- Bi2PdO4 (space group P4/ncc), at 600 K: r²SCAN 50% quantile of the κ_L-weighted phonon frequency distribution for a 100 nm grain size 40 cm^-1, 90% quantile of the κ_L-weighted phonon frequency distribution for a 100 nm grain size 170 cm^-1
- Al2TeS4 (space group I4/m), at 300 K: r²SCAN 50% quantile of the κ_L-weighted phonon frequency distribution for a 100 nm grain size 70 cm^-1, 90% quantile of the κ_L-weighted phonon frequency distribution for a 100 nm grain size 231 cm^-1
- Sr10MgRu4O20 (space group I4/m), at 600 K: r²SCAN 50% quantile of the κ_L-weighted phonon frequency distribution for a 100 nm grain size 67 cm^-1, 90% quantile of the κ_L-weighted phonon frequency distribution for a 100 nm grain size 374 cm^-1
- BaSr2MgSi2O8 (space group P-3m1), at 300 K: r²SCAN 50% quantile of the κ_L-weighted phonon frequency distribution for a 100 nm grain size 129 cm^-1, 90% quantile of the κ_L-weighted phonon frequency distribution for a 100 nm grain size 351 cm^-1
- Ba2AgBi (space group Fm-3m), at 300 K: r2SCAN+rVV10 50% quantile of the κ_L-weighted phonon frequency distribution for a 100 nm grain size 41 cm^-1, 90% quantile of the κ_L-weighted phonon frequency distribution for a 100 nm grain size 76 cm^-1
- Y2V2O7 (space group P-1), at 600 K: r2SCAN+U 50% quantile of the κ_L-weighted phonon frequency distribution for a 100 nm grain size 68 cm^-1, 90% quantile of the κ_L-weighted phonon frequency distribution for a 100 nm grain size 238 cm^-1
- AgAu2O4 (space group I4_1/a), at 600 K: r²SCAN 50% quantile of the κ_L-weighted phonon frequency distribution for a 100 nm grain size 68 cm^-1, 90% quantile of the κ_L-weighted phonon frequency distribution for a 100 nm grain size 179 cm^-1
- CoSnO3 (space group R3c), at 600 K: r2SCAN+U 50% quantile of the κ_L-weighted phonon frequency distribution for a 100 nm grain size 93 cm^-1, 90% quantile of the κ_L-weighted phonon frequency distribution for a 100 nm grain size 226 cm^-1
- ordered MgTe0.5Se0.5 (space group P3m1), at 300 K: r2SCAN+rVV10 50% quantile of the κ_L-weighted phonon frequency distribution for a 100 nm grain size 58 cm^-1, 90% quantile of the κ_L-weighted phonon frequency distribution for a 100 nm grain size 101 cm^-1
- KBaFeO3 (space group Cmce), at 300 K: r2SCAN+U 50% quantile of the κ_L-weighted phonon frequency distribution for a 100 nm grain size 63 cm^-1, 90% quantile of the κ_L-weighted phonon frequency distribution for a 100 nm grain size 579 cm^-1
- Y2MnSe4 (space group Fd-3m), at 300 K: r2SCAN+rVV10 50% quantile of the κ_L-weighted phonon frequency distribution for a 100 nm grain size 49 cm^-1, 90% quantile of the κ_L-weighted phonon frequency distribution for a 100 nm grain size 138 cm^-1
- Na2PtO3 (space group Fddd), at 300 K: r²SCAN 50% quantile of the κ_L-weighted phonon frequency distribution for a 100 nm grain size 88 cm^-1, 90% quantile of the κ_L-weighted phonon frequency distribution for a 100 nm grain size 229 cm^-1
- NaAl(PO4)F (space group C2/c), at 600 K: r²SCAN 50% quantile of the κ_L-weighted phonon frequency distribution for a 100 nm grain size 158 cm^-1, 90% quantile of the κ_L-weighted phonon frequency distribution for a 100 nm grain size 496 cm^-1
- Ca3Y2Si3O12 (space group Ia-3d), at 300 K: r²SCAN 50% quantile of the κ_L-weighted phonon frequency distribution for a 100 nm grain size 85 cm^-1, 90% quantile of the κ_L-weighted phonon frequency distribution for a 100 nm grain size 246 cm^-1
- NiGaAlO4 (space group Imma), at 600 K: r2SCAN+U 50% quantile of the κ_L-weighted phonon frequency distribution for a 100 nm grain size 122 cm^-1, 90% quantile of the κ_L-weighted phonon frequency distribution for a 100 nm grain size 336 cm^-1
- BaGe(BO3)2 (space group R-3), at 300 K: r²SCAN 50% quantile of the κ_L-weighted phonon frequency distribution for a 100 nm grain size 86 cm^-1, 90% quantile of the κ_L-weighted phonon frequency distribution for a 100 nm grain size 267 cm^-1